First-principles data

r2SCAN gives a (111)-oriented orthorhombic CoNi surface (No. 51) an E_surf of 2.52 J/m².
r2SCAN gives the (0001) surface of Ti4C3S (P63/mmc) an E_surf of 1.50 J/m².
r2SCAN gives a (211)-oriented cubic RuOs3Si4 surface (No. 229) an E_surf of 2.20 J/m².
r2SCAN gives a (101)-oriented tetragonal BeAu2SiTe4 surface (No. 82) an E_surf of 0.22 J/m².